Q: What does HSE06 give for Pt3Ag2Cu2 (space group P-1, no. 2)?
A: The calculated band-gap energy is 0.0 eV.

Task: estimate the PBEsol result for Tl2CrFCl3 (space group Immm).
Answer: net spin moment 0.6 μB per atom

Q: What does LDA give for Ta2NbMoSe8 (space group Imm2, no. 44)?
A: The N(E) within ~0.4 eV of EF is 0.627 states/eV per atom.

Task: estimate the optB88-vdW result for a neutral In vacancy defect (11-fold site) in BaPt4In6 (space group P-6m2, no. 187) (33-atom supercell, elemental reference states) (remark: doubtful: it includes the strain energy of another functional's geometry).
Answer: formation energy E_f 1.3 eV